{"compound": "Cr3Si-type SnMo3", "system": "W_Sn, 1 in 8", "method": "r²SCAN+SOC", "substitutional energy [eV]": 0.56}
{"compound": "Ga2InAsSb2", "space_group": "No. 8", "method": "DFT (PBEsol)", "bulk modulus B_0 [GPa]": 54}
{"compound": "cubic Y2O3", "space_group": "Ia-3", "system": "Pb substituting for Y (site 1 of 2), 1 in 16", "method": "DFT (PBEsol)", "total spin moment m_s of the cell [μB]": 1, "largest on-site spin moment [μB]": 0.189}
{"compound": "SrCd2Ge2", "space_group": "I4/mmm", "system": "(100) surface, 8.9 Å film", "method": "HISS", "density of states within about 0.2 eV of the Fermi energy [states/eV per atom]": 0.299}
{"compound": "OsSbTe", "space_group": "No. 14", "method": "DFT (r2SCAN)", "atomic volume [Å^3/atom]": 22.5}
{"compound": "TaScS4", "space_group": "No. 10", "system": "free-standing 2D crystal, 2 layers", "method": "r²SCAN+D3(BJ)", "EA [eV]": 5.98}
{"compound": "Cu5Ta", "space_group": "No. 123", "method": "DFT (r2SCAN)", "lattice constant a [Å]": 2.730, "c-axis lattice parameter [Å]": 10.14, "crystal density [g/cm³]": 10.95, "⟨d_NN⟩ [Å]": 2.523, "shortest interatomic contact [Å]": 2.479}
{"compound": "Sc2Te3", "space_group": "No. 12", "system": "(010) surface plane, 18.2 Å film", "method": "r²SCAN+SOC", "E_vac − E_VBM [eV]": 4.79}
{"compound": "GaNi4Fe3", "space_group": "No. 69", "method": "HISS", "density of states within about 0.4 eV of the Fermi energy [states/eV per atom]": 0.309, "spin polarization ratio near the Fermi energy [%]": -31.81, "largest on-site spin moment [μB]": 3.277}
{"compound": "GaZn2Y3", "system": "film, in (110) orientation,, about 8 Å thick", "method": "DFT (r2SCAN)", "density of states within about 0.2 eV of the Fermi energy [states/eV per atom]": 0.700}
{"compound": "Pt3CoFe2", "space_group": "No. 123", "method": "EAM (force field)", "modulus of rigidity (Hill average) [GPa]": 60.45, "E_VRH [GPa]": 166.1, "C11 [GPa]": 327.9, "C12 [GPa]": 150.3, "C13 [GPa]": 199.4, "C33 [GPa]": 237.9}
{"compound": "AuRuNb", "space_group": "No. 63", "method": "DFT (r2SCAN)", "density of states within about 0.2 eV of the Fermi energy [states/eV per atom]": 0.442}